DFT results

[RPBE ΔSCF on r2SCAN+rVV10 geometries] gaseous pentakis(dimethylamido)niobium (Nb(NMe2)5), Nb atom (bonded to 5 N), isolated molecule (remark: its lab check passed, but lacked some of these elements; less sure for a transition metal in a compound): XPS chemical shift of Nb 3d5/2 vs. Nb bonded to 5 Cl in NbCl5(g) = -4.36 eV
[r2SCAN ΔSCF on r2SCAN+rVV10 geometries] uncovered (0001) face of ruthenium, Nb atom (bonded to 5 Cl, and to 3 Ru of the surface) of intact adsorbed NbCl5, adsorption density 0.99 nm⁻² (remark: not checked against measurements; less sure for a transition metal in a compound): Nb 3d5/2 binding energy shift relative to Nb bonded to 5 Cl in gas-phase NbCl5, with the work function of the adsorbate-free surface added = -5.34 eV, initial-state Nb 3d5/2 binding energy shift (vs. Nb bound to 5 Cl in gaseous NbCl5, work function of the adsorbate-free surface added) = -1.89 eV, Nb 3d5/2 binding-energy shift due to final-state effects, relative to niobium bonded to 5 chlorine atoms in gaseous NbCl5, after adding the work function of the surface without adsorbates = -3.45 eV
[PBEsol ΔSCF on r2SCAN+rVV10 geometries] uncovered (111) face of rhodium, Nb atom (in Cl4Nb; bonded to 4 Cl, and to 3 Rh of the surface) of reacted NbCl5 (split into Cl4Nb (on Rh) and Cl (on Rh)), adsorption density 1.01 nm⁻² (remark: not checked against measurements; other products may be lower; less sure for a transition metal in a compound): Nb 3d5/2 binding energy shift relative to Nb bonded to 5 Cl in gas-phase NbCl5, with the work function of the adsorbate-free surface added = -4.40 eV
[RPBE ΔSCF on r2SCAN+rVV10 geometries] gaseous pentaethoxoniobium (Nb(OEt)5), Nb atom (bonded to 5 O), isolated molecular species (remark: its lab check passed, but lacked some of these elements; less sure for a transition metal in a compound): XPS chemical shift of Nb 3d5/2 vs. Nb bonded to 5 Cl in NbCl5(g) = -2.55 eV
[RPBE ΔSCF on r2SCAN+rVV10 geometries] pristine RuAl (110) facet, Nb atom (bonded to 5 Cl, and to Al of the surface) of intact adsorbed NbCl5, adsorption density 1.00 nm⁻² (remark: not checked against measurements; at best metastable, as a reacted form is lower; less sure for a transition metal in a compound): Nb 3d5/2 binding energy shift relative to Nb bonded to 5 Cl in gas-phase NbCl5, with the work function of the adsorbate-free surface added = -5.08 eV